Calculated properties

Compound & System & Theory & Minimum S-Sc distance [Å] & Minimum S-Al distance [Å] & net atomic charge of the S solute from Bader analysis [e] & Normal expansion relative to the clean grain boundary [Å] \\
\hline
S substituting for Al at the Σ11 (113)[1-10] symmetric tilt grain boundary in L12 Al3Sc & solute coverage of 0.9 nm⁻² & r²SCAN & 2.47 & 2.64 & -1.53 & 0.02 \\